Calculated properties

tetragonal ordered AlW0.5Mo0.5 (P4mm)
functional: PBEsol
elastic Debye temperature: 465.1 K